First-principles data

When a Ga dangling bond (backed by three N) near the interface of SiO2 on the polar faces of GaN (0.7 Å into the GaN from interface 1, the Ga face, (0001), of GaN against SiO2, total charge 0, reaction: Ga• + HCl → Ga-Cl + H) is calculated with DFT-HSE06 (remark: one path at one site in one model; the released atom ends up bonded, not free; an end point may not be fully relaxed; not checked against measurements), the E$_{FS}$ − E(DB⁰) − E(HCl, gas) is 1.31 eV.